SiH3(NiPr2) adsorbed on Ge(100)-(2×1), with one OH and one H on each dimer, and every OH on the same side of the row, coverage 0.78 per nm², intact by rev-vdW-DF2//r2SCAN+rVV10 (remark: not checked against measurements; at best metastable, as a reacted form is lower in r2SCAN+rVV10) -> adsorption energy (negative if bound) -0.69 eV
Cl* on O-precovered, Si-terminated tetragonal WSi₂(112) (14.5 O/nm²), slab area 1.24 × 10⁻¹⁴ cm² per cell by r2SCAN+rVV10//rev-vdW-DF2 (remark: the same calculation in rev-vdW-DF2 missed its lab check on clean surfaces; the surface itself rearranges; the layer rearranges into a higher form than its reference, and a lower one may exist; the layer has a lower arrangement that the search missed; may include a further rebuilding of the surface) -> adsorption energy E_ads (negative = bound) -4.00 eV, adsorption energy difference from the bare surface (positive if weaker) -0.07 eV